Computed values

compound, symmetry, system, theory, remark, result
α-cristobalite SiO2(101) with a single-silanol density of 4.9 nm⁻², -, "band of the Si-O stretch of OH bonded to Hf and Si (mixed with the motion of the slab's own bonds; one mode per cell) at the reacting site before the step Hf-O-H* + SiCl4 → Hf-O-SiCl3* + HCl (earlier: HfCl4 binds at O-H and loses Cl as HCl, then H2O replaces the grafted group's Cl with OH, releasing HCl (three times)), simulation cell of 1.6 nm²", rev-vdW-DF2, not checked against measurements, surface-normal component of the infrared intensity per cell 20 km/mol
clean Cu(111) surface, -, "full inhibitor layer of 1,2,4-triazole (bound by triazole → C2H2N3* + ½ H2), supercell area 1.48 nm², surface density 5.4 molecules per nm²", rev-vdW-DF2//r²SCAN+rVV10, r2SCAN+rVV10 missed its lab check on layers' densities and losses, mean reaction energy per molecule -0.63 eV; re-adsorption reaction energy of the least strongly bound molecule -0.12 eV
monoclinic (P21/c) HfO2 with Y on 6.25% of the cation sites and compensating vacancies on 1.56% of the O sites, -, "clamped to the polar phase's (001) plane at 0% biaxial strain, in its own lowest orientation, one quasi-random Hf30Y2O63 cell", r2SCAN, not checked against measurements, "⟨ε^S⟩, static relative permittivity 17.5; clamped static out-of-plane κ for the long axis along the film normal and the 2-fold axis in the film plane 15.1; average high-frequency dielectric constant ε∞ 4.51; lowest principal clamped static permittivity ε^S 14.7; second-largest principal static permittivity at constant strain 18.9; highest principal static relative permittivity at constant strain 19.1"
TiRuP (titanium ruthenium phosphide), P-62m, geometry optimized at the r²SCAN level, r²SCAN + Boltzmann transport with a constant mean free path, not checked against measurements, transverse orbital magnetoresistance Δρ/ρ at Bλ = 100 T nm (averaged over three axes) 2.4 %; transverse orbital magnetoresistance Δρ/ρ at Bλ = 1000 T nm (averaged over three axes) 56 %; three-axis-averaged longitudinal orbital magnetoresistance at Bλ = 100 T·nm 1.1 %; three-axis-averaged longitudinal orbital magnetoresistance at Bλ = 1000 T·nm 25 %
a single Mo adatom at a B step (with a triangular microfacet) of Ir(111), -, -, PBEsol, the same calculation in r2SCAN+rVV10 missed its lab check on barriers, "energy barrier for adatom hops across the upper terrace 0.584 eV; barrier to adatom hopping along the ascending step edge, on the lower terrace side 0.852 eV; step-edge crossing barrier for a downward hop, referenced to the adatom at the upper edge 0.557 eV; EES (hopping), descent saddle relative to terrace saddle 0.112 eV; interlayer diffusion barrier by the exchange (push-out) mechanism, from the upper step edge 0.361 eV; ESB for descent by exchange (descent transition state relative to terrace transition state) -0.083 eV"
Li-Ag-Sn compound Li2AgSn2, I41/amd, geometry optimized at the r²SCAN level, PBEsol + Boltzmann transport with a constant mean free path, the same calculation in r2SCAN missed its lab check, effective carrier density derived from the magnitude of the averaged Hall coefficient at 295 K 0.878 ×10²² cm⁻³; Hall mobility μH at 295 K per nanometer of mean free path 3.27 cm2/V·s
unsupported (001) nanosheet comprising 6 cationic layers of orthorhombic Pca21-ZrO2, -, "polar c direction, ε∥ = +1.5% (biaxial), each 27 Å² cell carrying 1 extra OH⁻ on its positive surface and 1 extra H⁺ on its negative surface", r²SCAN+rVV10, not checked against measurements; sensitive to the arrangement of H; the k-mesh can miss a band edge, "electron affinity E_vac − EC (bulk EC, surface with positive bound polarization charge) 2.43 eV; Eea relative to the bulk conduction-band edge (negatively polarised face) 2.22 eV"
gas-phase reaction SnH3(SH) → SnH2 + H2S, -, -, transition-state theory on ωB97M-V//PBE0-D3(BJ), not checked against measurements, log10 of the high-pressure-limit rate constant in s⁻¹ at 200 °C -8.2; log10 of the high-pressure-limit rate constant in s⁻¹ at 300 °C -4.4; log10 of the high-pressure-limit rate constant in s⁻¹ at 400 °C -1.7
amorphous InGaZnO4 with a surface OH concentration of 6.9 per nm², -, "reaction O-H* + O-ZrCl3* → (O)2ZrCl2* + HCl (later ligand exchange; following O-H* + ZrCl4 → O-ZrCl3* + HCl; the grafted Zr is bonded to one O and one OH of the surface), surface supercell of 1.16 nm²", RPBE//r²SCAN+rVV10, r2SCAN+rVV10 missed its lab check on barriers; a higher saddle may lie on the way; a lower path may exist; no saddle was found; one patch of a glass that a learned potential made, forward activation energy 0.98 eV
dissociation of adsorbed C2H5 into adsorbed C2H4 and H on Mo(110), -, -, harmonic transition-state theory on r²SCAN+rVV10//rev-vdW-DF2, the same calculation in rev-vdW-DF2 missed its lab check on barriers, log10 kf(200 °C) in s⁻¹ 10.5; log10 kf(300 °C) in s⁻¹ 11.0; log10 kf(400 °C) in s⁻¹ 11.3; base-10 logarithm of the per-site reverse rate constant in s⁻¹ at 300 °C and unit coverages 4.7
a-InGaZnO (In:Ga:Zn = 10:1:1), -, "O atom (bonded to 4 In at 2.15 to 2.30 Å), defect-free, melt-quenched sample 3", LAK on r²SCAN geometries, such values missed their lab check; a learned potential made the glass, C_Q(¹⁷O) -1.17 MHz
a shorted capacitor of tetragonal (P4mm) BaTiO3 (001) between Rh-ended RhAl(001) electrodes, -, "17 cation planes thick, ending in TiO2, CsCl-type RhAl strained to fit the film, abrupt single-domain model", r²SCAN+rVV10, "not checked against measurements; the electrode is strained by up to 5.7%; carriers spilled into the film in r2SCAN+rVV10, so barriers and fields reflect a pinned band edge, not the interface", out-of-plane electric field E_film (negative if opposed to the polarization P) -1.6 MV/cm
"Cl-substituted α-Al2O3(0001) (initially bare, 5.1 O replaced per nm², 2 Cl per replaced O)", -, cell area 1.37 nm², r²SCAN+rVV10, "a rebuilt layer, which a real surface needn't reach", back bonds broken per computational cell 4
aqueous [Ti(C6H5O7)(OH)2(H2O)]⁻, -, "distorted octahedral, singlet, ligand bound by 1 alcohol O and 2 carboxyl O, protonated at carboxyl O; ligand, in any protonation state: citrate", B3LYP-D4/C-PCM with no outer waters, -, maximum harmonic vibrational wavenumber 3823 cm⁻¹
"bare cubic TaN(100), distorted", -, "HfI4 adsorbed, 1.54 nm² surface unit cell, gas-phase pressure of 10 Pa", transition-state theory on optB88-vdW//r²SCAN+rVV10, not checked against measurements; a structure isn't fully relaxed; its electronic state is in doubt; the ideal slab's distortion is peculiar to this cell, "log10 of the equilibrium fractional coverage of the molecular (non-dissociated) precursor state at 250 °C, ignoring its reactions 0.0"
T-phase (P4mm) KNbO3 (001) layer between two grounded Pt (001) contacts, -, "17 cation planes thick, ending in NbO2, fcc Pt strained to fit the film, abrupt single-domain model", PBEsol with a finer k-mesh on r²SCAN+rVV10 geometries, "the same calculation in r2SCAN+rVV10 missed its lab check; sensitive to the k-mesh; carriers spilled into the film in r2SCAN+rVV10, so barriers and fields reflect a pinned band edge, not the interface; includes any change in the interface's bonding", electron barrier change ΔΦn upon polarization switching (away from the electrode minus toward it) 0.42 eV
4H-SiC, P63mc, "interstitial O, net spin 1 μB at charge -1 and 0 μB at charge -2, in a metastable form at charge -1", DD-r²SCAN + one-dimensional multiphonon theory with HSE06 coupling, "one charge is never the lowest (negative U); the carrier changes its orbital on the way; such values missed their lab check badly, and real capture can be far faster", electron capture cross section by direct multiphonon emission at 300 K for the defect in charge state -1 1.5e-21 cm²
wurtzite Al0.67Sc0.33N with compensating vacancies on 4.17% of the cation sites and compensating vacancies on 4.17% of the N sites, -, "stress-free, one quasi-random Al30Sc16N46 cell", r²SCAN+rVV10, -, mean qB(Al) 2.50 e; mean qB(Sc) 1.88 e; mean qB(N) -2.28 e
Ru2Al3, I4/mmm, Os2Al3-type structure, PBEsol, -, cell length a 3.075 Å; lattice constant c 14.252 Å
c-Si, -, "complex of antimony at a substitutional site and selenium at a substitutional site, charge +1, atom: Sb with 3 Si at 2.55 Å, part of the defect", PBEsol ΔSCF on r²SCAN geometries, "such values missed their lab check, which had only other elements; one k-point can split like atoms by about 0.3 eV", Sb 3d binding energy minus that of antimony substituting for silicon in charge state +1 -0.84 eV
"orthorhombic antipolar HfO2 (space group No. 61, Pbca) containing barium on 3.12% of its cation sites and charge-balancing oxygen vacancies on 1.56% of its O sites", -, "in-plane lattice fixed to the polar phase's (001) plane at -3% biaxial strain, most stable orientation of this phase, one Hf31BaO63 special quasirandom structure", PBEsol, not checked against measurements, energy above the polar Pca2_1 film -86.5 meV per formula unit
dissociative electron attachment to gas-phase NFBr2 yielding Br⁻ and NFBr, -, -, CCSD(T)//ωB97X-D3(BJ), not checked against measurements, "Eth (thermochemical, 0 K) -2.11 eV"
gaseous C6HF5, -, name: pentafluorobenzene, PBE0-D3(BJ)//ωB97X-D3(BJ), -, vertical ionisation energy (VIE) 9.70 eV; IE_ad 9.30 eV
a free-standing (101) film of 5 cation layers cut from tetragonal (P42/nmc) Hf0.5Zr0.5O2, -, "indexed on a 3.6 × 3.6 × 5.2 Å cell, Hf and Zr in alternate planes, with 1 × (3 O replaced by 2 N) on each face per 45 Å² cell", r²SCAN+rVV10, not checked against measurements; it may have no barrier to the lower form; only metastable, expansion (+) or contraction (−) of the 1–2 cation layer spacing relative to bulk (numbering starts at the face with the higher vacuum level) -0.4 %; expansion (+) or contraction (−) of the 2–3 cation layer spacing relative to bulk (numbering starts at the face with the higher vacuum level) 1.8 %; expansion (+) or contraction (−) of the 3–4 cation layer spacing relative to bulk (numbering starts at the face with the higher vacuum level) 1.2 %; expansion (+) or contraction (−) of the 4–5 cation layer spacing relative to bulk (numbering starts at the face with the higher vacuum level) -1.0 %